1. clean (110)-oriented InP surface, reaction Bi(CH3)3(g) → Bi(CH3)2* + CH3* (dissociative adsorption; Bi(CH3)2 goes to the P atom and CH3 to the In atom) at two bonded surface atoms (bare In and bare P), 1.47 nm² surface cell: transition-state theory on HSE06-D3(BJ)//r2SCAN+rVV10 (remark: r2SCAN+rVV10 missed its lab check on barriers) log10 of the rate of crossing the barrier in s⁻¹ (from the gas at 1 Torr, per free site, 400 °C) -1.4, log10 of the rate of crossing the barrier in s⁻¹ (from the gas at 1 Torr, per free site, 550 °C) -0.9, log10 of the rate of crossing the barrier in s⁻¹ (from the gas at 1 Torr, per free site, 700 °C) -0.5, log10 of the rate constant of crossing the barrier in s⁻¹ (from the adsorbed state, 400 °C) 2.0, log10 of the rate constant of crossing the barrier in s⁻¹ (from the adsorbed state, 550 °C) 3.9, log10 of the rate constant of crossing the barrier in s⁻¹ (from the adsorbed state, 700 °C) 5.2
2. second transition state of Si-O bond breaking during aqueous etching of SiO2 with H3PO4 (modeled by the Si(OH)3-OSiH3 cluster), 2 further explicit waters, etchant at 1 mol/L, associative path; at this point: H transfer: ωB97M-V/SMD//B3LYP-D4 Si-O Wiberg bond order (bond to the leaving group) 0.45, intrinsic atomic orbital charge on the central Si 1.87 e, intrinsic atomic orbital charge on the leaving O -0.90 e
3. the reaction Ru(chd)(CO)3* + O* → Ru(cyclo[CH2CHCHCHCHCH])(CO)3* + OH* on Ru(10-15) precovered with 5.9 O per nm², 1.69 nm² cell, chd: 1,3-cyclohexadiene: rev-vdW-DF2 (remark: this method missed its lab check on clean surfaces' barriers; the layer rearranges into a higher form than its reference, and a lower one may exist; the search may have missed a lower arrangement of the layer; it binds differently on the clean surface; the clean surface's cell may differ in width) energy of the transition state less that on the clean surface, both relative to the gas 2.17 eV
4. OH-covered monoclinic HfO2(-111) (2.3 terminal OH nm⁻², 2.3 bridging OH nm⁻²), band of the C-C stretch of CH bonded to two C and Ru (mixed with the bend of CH bonded to two C and Ru; the higher in wavenumber of 2 such; 2 modes per cell) at the reacting site after the step O-H* + RuCp2 → O-Ru(C5H5)* + CpH, 1.3 nm² supercell: DFT (PBEsol) (remark: not checked against measurements; the product may have lower forms; rough, from few k-points) infrared intensity (per cell, summed over both in-plane directions) 5.6 km/mol